Ni1 P2 Zr2 (P63/mmc) | PBEsol+DMFT | largest persistent d-electron local moment in the paramagnet: 0.031 μB | instantaneous d-shell moment (maximum over sites): 0.959 μB | quasi-particle mass in units of the bare band mass: 1.024